First-principles data

* O(2×1)/Mo(110) with threefold-hollow adsorption at θ_O = 0.5, surface O atom (bonded to 3 Mo, and to Hf of the adsorbate; 0.1 Å above the adsorbate-free surface's top heavy atom; one of 2 alike) beside intact adsorbed HfBr4, at a coverage of 0.89/nm²: r2SCAN+rVV10 (remark: partly dissociated, with a bond stretched by over 18%) smallest bonded O–Mo distance 2.04 angstrom, largest bonded O–Mo distance 2.21 angstrom, O(surface)-Hf(adsorbate) bond distance 2.01 angstrom